First-principles data

Bi5 Sb3 Se3 Te3 (space group Cm) by DFT-PBE -> E_mix (ref. Bi8Te3Se3 and Sb8Te3Se3, both C2/m) 14.28 meV atom⁻¹